1. gas-phase dissociative electron attachment e⁻ + AlH2(NEt2) → AlH(NEt2) + H⁻: B2GP-PLYP-D3(BJ)//ωB97X-D3(BJ) (remark: not checked against measurements) thermodynamic threshold energy at 0 K 3.06 eV
2. two-atom system of uncharged Li and Zr in free space, lowest electronic state found, head-on collision, by centre-of-mass energy: scalar-relativistic PBE0 (remark: not checked against measurements) minimum internuclear distance at a collision energy of 1 eV 1.867 Å, minimum internuclear distance at a collision energy of 3 eV 1.579 Å, minimum internuclear distance at a collision energy of 10 eV 1.258 Å, minimum internuclear distance at a collision energy of 30 eV 1.000 Å, minimum internuclear distance at a collision energy of 100 eV 0.719 Å, minimum internuclear distance at a collision energy of 300 eV 0.500 Å
3. Ge–Ge bond rupture on OH⁻ attack in aqueous medium (germanium represented by the cluster Ge(GeH3)F2–GeH3), 3 further explicit waters, etchant at 1 mol/L, associative path: PBE0-D3(BJ)/SMD//B3LYP-D4 (remark: this method missed its lab check; ωB97M-V's barriers for Ge and SiGe are far above those from measured etch rates) largest free energy barrier at 25 °C measured from the reactants or any preceding minimum 96.5 kJ mol⁻¹, per-bond log10 TST rate (rate in s⁻¹) for 1 M etchant at T = 25 °C -4.1
4. α-cristobalite SiO2(101) with an F coverage of 4.9 nm⁻², ligand transfer F* + AlCl(CH3)2 → CH3* + AlFCl(CH3), which hands CH3 to a top Si atom (originally bonded to 3 O and 1 F), 1.63 nm² cell: transition-state theory on ωB97M-V//r2SCAN+rVV10 with a CCSD(T) cluster correction (remark: r2SCAN+rVV10 missed its lab check on barriers; a higher saddle may lie on the way) lg(r/s⁻¹) per free surface site at 150 °C, starting from the gas at a pressure of 1 Torr -6.7, lg(r/s⁻¹) per free surface site at 250 °C, starting from the gas at a pressure of 1 Torr -5.5, lg(r/s⁻¹) per free surface site at 350 °C, starting from the gas at a pressure of 1 Torr -4.8, log10 of the surface reaction rate constant in s⁻¹ at 150 °C, from the adsorbed state -0.4, log10 of the surface reaction rate constant in s⁻¹ at 250 °C, from the adsorbed state 1.8, log10 of the surface reaction rate constant in s⁻¹ at 350 °C, from the adsorbed state 3.3
5. H2O2-induced oxidation in water of the Ge–Si linkage in a GeH2(SiH3)–SiH3 cluster representing SiGe, 3 further explicit waters, etchant at 1 mol/L, an alternative to the lowest path found, one-step oxidation: ωB97M-V/SMD//B3LYP-D4 (remark: this method missed its lab check; ωB97M-V's barriers for Ge and SiGe are far above those from measured etch rates) largest free energy barrier at 25 °C measured from the reactants or any preceding minimum 141.1 kJ mol⁻¹
6. clean Ru(0001) surface, TiCl4 adsorbed on a full inhibitor layer of butanethiol (bound by BuSH → C4H9S* + ½ H2; 5.7 per nm²), less one molecule per cell,, 1.57 nm² cell: optB88-vdW//r2SCAN+rVV10 (remark: not checked against measurements; it binds more strongly between the inhibitors; the adsorbed precursor is ionized, so this holds only at about one per cell) adsorption energy for molecular (undissociated) adsorption, negative if favorable -1.07 eV
7. AlMe2Cl adsorbed on AlN(0001), with three F for every four top Al atoms, coverage 1.00 per nm², intact: RPBE-D3//r2SCAN+rVV10 (remark: not checked against measurements; the slab has an unscreened polarization field; at best metastable, as a reacted form is lower in r2SCAN+rVV10; a bond of the surface opens) adsorption energy relative to half a free dimethylaluminium chloride molecule, [AlMe2Cl]2 -2.23 eV
8. In-Ga-Zn oxide (amorphous, 1:2:1 metal atomic ratio), Ga atom (bonded to 4 O; 2.50 Å from the defect) at interstitial H (charge +1; as a hydroxyl; nearest metals Ga at 2.3 Å, Zn at 2.4 Å, Ga at 2.5 Å, Zn at 2.7 Å and Ga at 2.9 Å): r2SCAN (remark: not checked against measurements; a learned potential made the glass; without the cell's charged background, about 0.2 eV higher per unit of positive charge; with the core hole its sign may differ) initial-state Ga 1s binding energy relative to the average for gallium in the defect-free film 0.24 eV, initial-state contribution to the Ga 1s binding energy shift, referenced to the same atom with no defect present 0.00 eV
9. diamond cubic Si (Fd-3m), C on Si's site next to interstitial Cr, charge 0, spin 2, about Cs symmetry, nucleus: Si with 4 Si at 2.35 to 2.38 Å, 5.02 Å from the atom with the most spin, mean of 2 alike: r2SCAN on HSE06 geometries site spin magnetisation (Voronoi-cell integration) 0.015 electrons
10. anatase (TiO2), substitutional Al on the Ti site, charge +1, spin 1, about Cs symmetry, nucleus: Al with 6 O at 1.87 to 2.06 Å, part of the defect, 1.98 Å from the atom with the most spin: r2SCAN on HSE06 geometries (remark: a lower, rearranged state exists; the sign means little, as η is near 1) quadrupole coupling constant CQ(²⁷Al) 4.00 MHz
11. amorphous InGaZnO4 (cooled at 3 K/ps), Ga atom (neighbours O at 1.90, 1.91, 1.94, 1.97 and 1.99 Å; nearest metal Ga at 2.81 Å), defect-free, quenched sample 8: HSE06 ΔSCF on r2SCAN geometries (remark: not checked against measurements; a learned potential made the glass) Ga 2p XPS binding energy shift vs. the mean over Ga atoms in the defect-free film -0.13 eV
12. Si dangling bond (backed by two Si and one Ge) with added H near the interface of HfO2/SiO2 on Si0.75Ge0.25(001) strained to Si, 0.5 Å into the Si0.75Ge0.25 from interface 1, the upper (001) face of Si0.75Ge0.25 against SiO2: HISS (remark: one site in one model; a lower structure may be missing; the same calculation in HSE06 missed its lab check) energy change upon passivation, with atoms supplied by or released as H2 molecules and the Fermi energy at the center of the Si0.75Ge0.25 bandgap (negative when exothermic) -1.26 eV
13. PtSi (Pnma, #62), single Si self-diffusion hop by the vacancy mechanism, 3.56 Å jump with fractional vector 0.14, -0.5, -0.5: RPBE + a wind-force scattering model (remark: the same calculation in r2SCAN missed its lab check; the crystal distorts easily, so it may depend on the cell; its sign is often wrong in transition metals) electromigration wind-force coefficient K, Z*_wind × ρ, with j parallel to the jump vector (negative = force in the direction of electron flow) -63 μΩ·cm
14. a-Al2O3/(-201) β-Ga2O3 heterostructure, O vacancy with added H (charge +1; 1.0 Å into the β-Ga2O3 from the interface; nearest its centre are H at 0.0 Å, Ga at 1.7 Å and Ga at 1.7 Å) in a stack: PBEsol on HSE06 geometries (remark: atoms' shifts narrowly missed their lab check; one small model of the interface; the glass has partly ordered) initial-state shift in the 1s binding energy of one oxygen atom caused by the defect centered 2.9 Å away 0.36 eV, defect-induced O 1s XPS binding energy shift in the initial-state approximation, averaged over 2 atoms located 3.0 Å from the center of the defect 0.41 eV, defect-induced O 1s XPS binding energy shift in the initial-state approximation, averaged over 2 atoms located 3.1 Å from the center of the defect 0.52 eV, initial-state shift in the 2p binding energy of one aluminum atom caused by the defect centered 3.2 Å away 0.23 eV
15. gaseous CoO(OH)2, name: dihydroxooxocobalt: ωB97M-V//ωB97X-D3(BJ) (remark: spin-contaminated) E(cation//rearranged cation) − E(cation//neutral) -1.28 eV
16. hydrogen interstitial defect in amorphous In-Ga-Zn oxide of metal composition In:Ga:Zn = 5:1:6, 162-atom sample no. 1: HISS (remark: a learned potential made the glass; the activation energy is too high, to judge by measurements; the highest saddle's energy is only estimated) migration energy for long-range transport measured from the global-minimum site, charge state +1 1.22 eV
17. fluorosilicate glass (SiOF) with 7% F (modelled as Si36F8O68), reaction Si-O + HF → Si-F + H-O of one molecule with one Si-O bond, at one 1.63 Å bond picked for a low product, with the attacked Si bonded to 4 O, and the leaving O to 2 Si at an angle of 123° to the bond: r2SCAN on r2SCAN+rVV10 geometries (remark: not checked against measurements; the glass is a bond-switching model) energy of the unreacted molecule adjacent to the bond vs. the isolated molecule and guest-free glass -0.30 eV
18. W (Im-3m, #229), P_i migration: r2SCAN (remark: not checked against measurements; the barrier differs much at the rougher settings that chose the path) activation barrier for 3D migration neglecting zero-point vibrational energy 0.40 eV, 3D migration energy barrier Em with zero-point correction 0.37 eV
19. vapor-phase RhBr(CO)3 splitting into neutral RhBr(CO)2 and CO fragments: B2GP-PLYP-D3(BJ)//ωB97X-D3(BJ) (remark: not checked against measurements) bond dissociation energy (BDE) at 0 K 1.46 eV
20. Ir (Fm-3m, #225), isolated [100] wire in vacuum, 0.84 nm in diameter,, 15 atoms per repeat: PBEsol on rescaled r2SCAN geometries (remark: the relaxation wasn't fully converged; functionals differ widely on its moments) max. site magnetic moment 0.00 μB
21. clean Rh(111) surface, surface Rh atom (bonded to 9 Rh, and to C of the adsorbate; 0.1 Å above the adsorbate-free surface's top heavy atom; one of 4 alike) beside intact adsorbed dicobalt hexacarbonyl tert-butylacetylene, coverage 1.01 per nm²: RPBE ΔSCF on r2SCAN+rVV10 geometries (remark: its lab check passed, but had no case like this; at best metastable, as a reacted form is lower) binding energy Eb of the rhodium 3d5/2 level with respect to the Fermi energy after calibration to one experimental line 307.01 eV, ΔEB(Rh 3d5/2) relative to the substrate line -0.21 eV
22. intermediate for Si-N bond breaking in wet etching of SiCN by aqueous HF2⁻ (cluster model Si(CH3)3-NHSiH3), 3 further explicit waters, etchant at 1 mol/L, associative path; at this point: adduct: ωB97M-V/SMD//B3LYP-D4 Si–N(leaving group) Wiberg bond index 0.30, q_IAO(central Si) 1.52 e, leaving-nitrogen IAO charge -0.98 e, Si–F Wiberg index for the newly created bond 0.42
23. (001)-stacked superlattice of perovskite-structured SrTiO3 and LaAlO3, 3 and 1 cation planes in turn, stress-free: r2SCAN+rVV10 (remark: not checked against measurements) excess energy over a mechanical mixture of 0.75 perovskite SrTiO3 and 0.25 perovskite LaAlO3 27.9 meV per formula unit
24. the gas-phase dissociative ionization e⁻ + iPr-amd → CH3CNCH(CH3)2 + NiPr⁺ (rearranged) + 2 e⁻, parent molecule: the neutral radical of the N,N'-diisopropylacetamidinato ligand: PBE0-D3(BJ)//ωB97X-D3(BJ) (remark: not checked against measurements) thermodynamic threshold energy at 0 K 9.82 eV